Computed values

Within PBEsol, randomly placed Ru atoms on Si sites in RuSi (Pm-3m) (c = 6.1/100 per lattice site, or 12% relative to Si sites only) is found to have a calculated density of 9.11 g/cm³ and a volume dilatation referred to a perfect lattice of as many sites (uncertain by no less than 0.5 percentage points) of 1.7 %. tetragonal (P42/nmc) HfO2 with Cd on 9.38% of the cation sites and compensating vacancies on 4.69% of the O sites (stress-free, one quasi-random Hf29Cd3O61 cell) was studied in r2SCAN+rVV10 (remark: the tetragonal cell is distorted, and is tetragonal only on average), where its theoretical density equals 10.147 g/cm³ and its effective polar optical phonon frequency equals 236 cm⁻¹. Randomly placed interstitial N atoms in RuAl (Pm-3m) (c = 11.8/100 per lattice site) was studied in PBEsol, where its calculated density equals 7.77 g/cm³ and its volume dilatation referred to a perfect lattice of as many sites (uncertain by no less than 0.5 percentage points) equals 6.4 %. tetragonal (P42/nmc) HfO2 with Ce on 37.5% of the cation sites (stress-free, one quasi-random Hf20Ce12O64 cell) was studied in r2SCAN+rVV10 (remark: the tetragonal cell is distorted, and is tetragonal only on average), where its theoretical density equals 9.067 g/cm³ and its effective polar optical phonon frequency equals 254 cm⁻¹. solid Zn(bipy)(acac)2 (molecular crystal structure, sp. gr. P212121, primitive cell containing 4 f.u.) was studied in rev-vdW-DF2, where its density ρ equals 1.467 g/cm³, its shortest cell axis length equals 8.029 Å, its intermediate lattice parameter equals 15.295 Å and its max(a, b, c) equals 15.474 Å. wurtzite-structure GaN containing 25 at.% magnesium and 12.5 at.% niobium relative to total cations (zero stress, one Ga30Mg12Nb6N48 special quasirandom structure (SQS)) was studied in r2SCAN+rVV10, where its theoretical density equals 5.207 g/cm³, its effective polar phonon wavenumber perpendicular to c equals 523 cm⁻¹ and its effective polar phonon frequency (∥ c) equals 479 cm⁻¹. Randomly placed Si atoms on Pt sites in Pt2Si (I4/mmm) (c = 6.1/100 per lattice site, or 9% relative to Pt sites only) was studied in PBEsol (remark: even the perfect host changes shape in PBEsol, so it may not keep this structure; many defects may have changed form on relaxing; a cell changed shape, which a film might not allow), where its calculated density equals 14.0 g/cm³ and its volume dilatation referred to a perfect lattice of as many sites (uncertain by no less than 0.5 percentage points) equals 0.6 %. wurtzite-structure GaN containing 25 at.% magnesium and 25 at.% hafnium relative to total cations (zero stress, one Ga24Mg12Hf12N48 special quasirandom structure (SQS)) was studied in r2SCAN+rVV10, where its theoretical density equals 6.609 g/cm³, its effective polar phonon wavenumber perpendicular to c equals 528 cm⁻¹ and its effective polar phonon frequency (∥ c) equals 431 cm⁻¹. Within PBEsol, randomly placed C atoms on Si sites in NiSi2 (Fm-3m) (12.1 per 100 lattice sites, or 18% of the Si sites) (remark: the lattice partly rebuilt itself on relaxing; a cell changed shape, which a film might not allow; not fully relaxed) is found to have a calculated density of 4.89 g/cm³ and a volume dilatation referred to a perfect lattice of as many sites (uncertain by no less than 0.5 percentage points) of -5.5 %. Within r2SCAN+rVV10, oxygen-deficient tetragonal HfO2 (P42/nmc), 3.12% of O sites vacant with no charge compensation (epitaxially matched to polar-phase (111) at +2% in-plane biaxial strain, oriented to minimize its own energy, Hf32O62 cell) (remark: the tetragonal cell is distorted, and is tetragonal only on average) is found to have a theoretical density of 10.430 g/cm³ and an effective polar optical phonon frequency of 224 cm⁻¹. Within r2SCAN+rVV10, wurtzite GaN co-doped with Zn on 8.33% of cation sites and O on 8.33% of anion sites (zero stress, one Ga44Zn4N44O4 special quasirandom structure (SQS)) is found to have a theoretical density of 6.107 g/cm³, an effective polar phonon wavenumber perpendicular to c of 534 cm⁻¹ and an effective polar phonon frequency (∥ c) of 512 cm⁻¹. Al0.75Sc0.25N (wurtzite), Hf content 12.5% of cation sites, compensating cation vacancies 4.17% of cation sites (zero stress, one Al28Sc12Hf6N48 special quasirandom structure (SQS)) was studied in r2SCAN+rVV10, where its theoretical density equals 4.526 g/cm³, its effective polar phonon wavenumber perpendicular to c equals 595 cm⁻¹ and its effective polar phonon frequency (∥ c) equals 412 cm⁻¹. Within rev-vdW-DF2, solid Ge2H6S (SMILES [GeH3][S][GeH3]) (molecular crystal, space group Pbcn, 8 formula units per primitive cell, hypothetical packing copied from the Si analogue) is found to have a density ρ of 2.324 g/cm³, a shortest cell axis length of 8.059 Å, an intermediate lattice parameter of 8.812 Å, a max(a, b, c) of 14.758 Å and a wavenumber of the lowest-lying optical phonon at the Brillouin zone center of 25 cm⁻¹. Within r2SCAN+rVV10, gadolinium and tantalum co-doped tetragonal-phase HfO2 (P42/nmc), at 3.12% and 3.12% of cation sites, respectively (zero stress, one Hf30GdTaO64 special quasirandom structure (SQS)) (remark: the atoms moved further after the cell was relaxed, which leaves some stress) is found to have a theoretical density of 10.500 g/cm³. Randomly placed Si atoms on Ti sites in TiSi2 (Cmcm) (c = 3.0/100 per lattice site, or 9% relative to Ti sites only) was studied in PBEsol (remark: many defects may have changed form on relaxing), where its calculated density equals 4.02 g/cm³ and its volume dilatation referred to a perfect lattice of as many sites (uncertain by no less than 0.5 percentage points) equals 0.9 %. Within PBEsol, antisite disorder in Al3Ir (P63/mmc) (chemical long-range order 0.75 on a scale from 0 for random to 1 for ordered) (remark: the perfect host distorts too; the lattice partly rebuilt itself on relaxing) is found to have a calculated density of 7.27 g/cm³ and a volume dilatation referred to a perfect lattice of as many sites (uncertain by no less than 0.5 percentage points) of 2.3 %. Within PBEsol, randomly placed interstitial N atoms in Co (P63/mmc) (3.1 per 100 lattice sites, begun with parallel moments) is found to have a calculated density of 9.36 g/cm³ and a volume dilatation referred to a perfect lattice of as many sites (uncertain by no less than 0.5 percentage points) of 1.9 %. monoclinic Hf0.5Zr0.5O2, space group P21/c, with Ga on 12.5% and Nb on 12.5% of cation sites (zero stress, one Hf12Zr12Ga4Nb4O64 special quasirandom structure (SQS)) was studied in r2SCAN+rVV10, where its theoretical density equals 7.511 g/cm³ and its effective polar optical phonon frequency equals 334 cm⁻¹. solid Ru(C18H30)(cod) (C18H30 has SMILES CCc1c(CC)c(CC)c(CC)c(CC)c1CC) (molecular crystal, space group P-1, Z = 2 in the primitive cell) was studied in rev-vdW-DF2, where its density ρ equals 1.397 g/cm³. Hf0.5Zr0.5O2 (polar orthorhombic Pca2₁) doped with Ga on 12.5% of the cation sublattice and charge-balanced by vacancies on 3.12% of O sites ((111) epitaxial film, +2% biaxial strain, alloy modeled by one Hf14Zr14Ga4O62 SQS) was studied in r2SCAN+rVV10 (remark: the polar phase is strongly distorted), where its theoretical density equals 7.707 g/cm³ and its effective polar optical phonon frequency equals 256 cm⁻¹. Within r2SCAN+rVV10, monoclinic ZrO2, space group P21/c, with Si on 6.25% and Ce on 6.25% of cation sites (zero stress, one Zr28Si2Ce2O64 special quasirandom structure (SQS)) (remark: the monoclinic phase is strongly distorted) is found to have a theoretical density of 5.747 g/cm³ and an effective polar optical phonon frequency of 341 cm⁻¹. Randomly placed C atoms on N sites in TaN (P-6m2) (11.8 per 100 lattice sites, or 24% of the N sites) was studied in PBEsol, where its calculated density equals 15.0 g/cm³ and its volume dilatation referred to a perfect lattice of as many sites (uncertain by no less than 0.5 percentage points) equals 1.3 %. Within PBEsol, randomly placed Al atoms on Mo sites in Mo2N (I41/amd) (6.2 per 100 lattice sites, or 9% of the Mo sites) (remark: the perfect host distorts too; even the perfect host changes shape in PBEsol, so it may not keep this structure) is found to have a calculated density of 9.10 g/cm³ and a volume dilatation referred to a perfect lattice of as many sites (uncertain by no less than 0.5 percentage points) of -1.3 %. solid Pb(acac)2 (molecular crystal, space group P21/c, 4 formula units per primitive cell) was studied in rev-vdW-DF2, where its density ρ equals 2.414 g/cm³, its unit-cell length along the unique axis equals 7.788 Å and its wavenumber of the lowest-lying optical phonon at the Brillouin zone center equals 16 cm⁻¹.